[HSE06] ordered Sn0.5Ge0.5Te (Cm), wavelength: 2000: 2000 nm refractive index calculated with the HSE06 hybrid functional = 5.91, birefringence Δn (λ = 2000 nm, HSE06 bands) = 0.336